Calculated properties

We ran r2SCAN meta-GGA on Te3SeO12 (P2) and found that its density is 5.527 g/cm³, its mean distance to the nearest neighbour is 1.869 Å, its lattice constant a is 4.747 Å, its lattice constant b is 8.234 Å, its lattice constant c is 5.027 Å and its β of the conventional cell is 91.45 °. We ran rMS-RPBEl on tetragonal yttrium ruthenium gallium carbide YRu2Ga2C (P4/mmm, no. 123) and found that its volume is 15.3 Å³/atom.